Computed values

crystal & case & theory & atomic charge of Mg from Bader analysis [e] & total ligand charge by Bader partitioning [e] & outward movement of the Mg atom [Å] & shortest bond distance from the Mg atom to the surface [Å] & number of remaining Mg–surface bonds \\
\hline
MgCl2(10-14) & top Mg atom (originally bonded to 5 Cl) carrying 2 OiPr (the surface has 2 Cl fewer), 1.56 nm² cell & r2SCAN+rVV10 & 1.75 & -1.76 & 0.05 & 2.42 & 2 \\